Computed values

Q: What does DFT-r2SCAN give for a (100)-oriented surface of half-Heusler MgCuSb (F-43m, #216)?
A: The specific surface energy is 0.89 J m-2.